Within PBEsol+DMFT, Fe3Pt2Ni5 in P4/mmm is found to have a largest lasting moment of a d shell in the paramagnet of 2.405 μB and a largest instantaneous moment of a d shell of 2.701 μB.

Within r²SCAN, As₄CaSr₂Tl₂ in C2/m, #12 is found to have a volume of 28 Å³ per atom.

Within HSE12s, A15 V3Sn in Pm-3n (-1.5% biaxial strain in the (111) plane) is found to have a calculated band gap of 0.0 eV. Experiment gives unstrained V3Sn (A15, Pm-3n) a band gap of 0 eV (a metal, no gap).

Mg₂OSc₆ in Fm-3m, #225 (-4.5% biaxial strain parallel to (110)) was studied in HSE, where its volume equals 20 Å³ per atom.

Within SevenNet-0+D3(BJ) (machine-learned potential), CdHfF6 in P4/mmm is found to have a formation energy of -2.9 eV per atom.

Ta2Cr3C2N3 in P3m1 was studied in r²SCAN, where its volume equals 9 Å³ per atom.

Within SOGGA, GeLi₂RaSe₄ in I-42m, #121 is found to have a hole mass (harmonic mean over directions) of 0.718 m_e.

Within WC, Pd₂RuSi₅Ti in P3m1, #156 is found to have a density of states within about 0.2 eV of the Fermi level of 0.401 states/eV per atom.